Compound; Space group; Theory; Remark; E_mix (ref. Sc₃Ru₂Ni and Sc₃Co₂Ni, both P4/mmm) [meV per atom]
Ni₂Ru₃CoSc₆; I4mm; DFT (LDA); doubtful: it includes the strain energy of another functional's geometry; -12.07
NiRuCoSc₃; I4/mmm; DFT (LDA); doubtful: it includes the strain energy of another functional's geometry; -22.98